DFT results

- NbCo5 (F-43m), neutral Co vacancy (6-fold site), 24-atom cell: DFT (PBEsol) mean outward shift of the defect site's first shell of neighbours -0.132 Å, largest shift of a host atom 0.164 Å
- Al8PAs5Sb2 (Cm), neutral As-on-Al antisite (site 8 of 8), 48-atom cell: HSE06 hybrid DFT mean outward shift of the defect site's first shell of neighbours 0.128 Å, largest shift of a host atom 0.308 Å